| formula | space group | functional | result | experimental value |
|---|---|---|---|---|
| GaHF$_{4}$ | P$\bar{1}$, No. 2 | r2SCAN+rVV10 | volumetric mass density 4.01 g/cm^3; energy relative to competing phases 6 meV atom⁻¹; cohesion energy 4.00 eV/atom | - |
| LaHfFe$_{2}$ | Pmmn, No. 59 | r2SCAN | volumetric mass density 8.66 g/cm^3; energy relative to competing phases 354 meV atom⁻¹; cohesion energy 4.74 eV/atom; density of states at the Fermi energy 0.82 per eV per atom | - |
| HfNb$_{3}$Fe$_{4}$Al$_{16}$ | P4/mmm, No. 123 | r2SCAN | volumetric mass density 5.16 g/cm^3; cohesion energy 4.60 eV/atom; density of states at the Fermi energy 0.338 per eV per atom | - |
| BaSrGa$_{2}$Se$_{5}$ | C2/c, No. 15 | r2SCAN | volumetric mass density 4.88 g/cm^3; energy relative to competing phases 51 meV atom⁻¹; cohesion energy 3.94 eV/atom | - |
| LaV$_{2}$Cu$_{2}$ | P$\bar{3}$m1, No. 164 | r2SCAN | volumetric mass density 6.82 g/cm^3; energy relative to competing phases 22 meV atom⁻¹; cohesion energy 4.31 eV/atom; density of states at the Fermi energy 0.76 per eV per atom | - |
| Ti2O3 | Immm | r2SCAN | volumetric mass density 4.53 g/cm^3; energy relative to competing phases -21 meV atom⁻¹ | Ti2O3 (R-3c): density 4.56 g/cm³ |
| Pd$_{3}$Sn$_{2}$Se$_{2}$ | R$\bar{3}$m, No. 166 | r2SCAN+rVV10 | volumetric mass density 8.49 g/cm^3; energy relative to competing phases 114 meV atom⁻¹; cohesion energy 4.08 eV/atom; density of states at the Fermi energy 0.54 per eV per atom | - |
| K$_{4}$LiBi$_{11}$Fe$_{12}$O$_{38}$ | F$\bar{4}$3m, No. 216 | r2SCAN+rVV10 | volumetric mass density 6.55 g/cm^3; energy relative to competing phases 114 meV atom⁻¹; cohesion energy 4.52 eV/atom | - |
| Fe$_{2}$Au$_{5}$As$_{3}$ | I4/mmm, No. 139 | r2SCAN+rVV10 | volumetric mass density 12.65 g/cm^3; energy relative to competing phases 273 meV atom⁻¹; cohesion energy 3.61 eV/atom; density of states at the Fermi energy 0.28 per eV per atom | - |
| NaLi$_{3}$N | Fd$\bar{3}$m, No. 227 | r2SCAN | volumetric mass density 1.22 g/cm^3; energy relative to competing phases 221 meV atom⁻¹; cohesion energy 2.26 eV/atom; density of states at the Fermi energy 0.01 per eV per atom | - |
| Fe$_{2}$Al$_{5}$Ge$_{3}$ | Cmc2$_{1}$, No. 36 | r2SCAN | volumetric mass density 5.11 g/cm^3; energy relative to competing phases 174 meV atom⁻¹; cohesion energy 3.88 eV/atom; density of states at the Fermi energy 0.26 per eV per atom | - |
| CsGa$_{3}$Te$_{8}$Cl$_{12}$ | Pm, No. 6 | r2SCAN+rVV10 | volumetric mass density 3.57 g/cm^3; energy relative to competing phases 30 meV atom⁻¹; cohesion energy 2.89 eV/atom | - |
| NaLiCdSnS$_{4}$ | Pc, No. 7 | r2SCAN+rVV10 | volumetric mass density 3.31 g/cm^3; energy relative to competing phases 26 meV atom⁻¹; cohesion energy 3.44 eV/atom | - |
| AlHfVO6 | P21/m | r2SCAN | volumetric mass density 5.42 g/cm^3; energy relative to competing phases 79 meV atom⁻¹; cohesion energy 6.61 eV/atom | - |
| PbNi$_{6}$O$_{8}$ | Fm$\bar{3}$m, No. 225 | r2SCAN+U | volumetric mass density 7.38 g/cm^3; energy relative to competing phases 129 meV atom⁻¹ | - |
| Mn$_{2}$Sn$_{2}$O$_{5}$ | Cmcm, No. 63 | r2SCAN+U+rVV10 | volumetric mass density 5.83 g/cm^3; energy relative to competing phases 60 meV atom⁻¹ | - |
| Co6InN3 | P4/nmm | r2SCAN | volumetric mass density 6.77 g/cm^3; energy relative to competing phases 83 meV atom⁻¹; cohesion energy 4.45 eV/atom; density of states at the Fermi energy 0.45 per eV per atom | - |
| RuRe$_{2}$O$_{6}$ | Pbcn, No. 60 | r2SCAN | volumetric mass density 10.21 g/cm^3; energy relative to competing phases 70 meV atom⁻¹; cohesion energy 5.77 eV/atom; density of states at the Fermi energy 0.10 per eV per atom | - |
| Ca3RuCu2 | I41/amd | r2SCAN | volumetric mass density 3.23 g/cm^3; energy relative to competing phases 238 meV atom⁻¹; cohesion energy 3.23 eV/atom; density of states at the Fermi energy 0.35 per eV per atom | - |
| YTiF6 | P-1 | r2SCAN+U | volumetric mass density 3.01 g/cm^3; energy relative to competing phases 56 meV atom⁻¹ | - |
| Ba$_{2}$CrMn$_{2}$P$_{2}$O$_{2}$ | P4/mmm, No. 123 | r2SCAN | volumetric mass density 5.27 g/cm^3; energy relative to competing phases 19 meV atom⁻¹; cohesion energy 4.63 eV/atom | - |
| RuO(PO$_{4}$) | C2/c, No. 15 | r2SCAN | volumetric mass density 4.17 g/cm^3; energy relative to competing phases -25 meV atom⁻¹; cohesion energy 5.08 eV/atom | - |
| AlPON$_{2}$ | Cc, No. 9 | r2SCAN | volumetric mass density 2.77 g/cm^3; cohesion energy 5.50 eV/atom | - |
| NiSnO$_{3}$ (nickel stannate) | R3c, No. 161 | r2SCAN+U | volumetric mass density 6.79 g/cm^3; energy relative to competing phases 22 meV atom⁻¹ | - |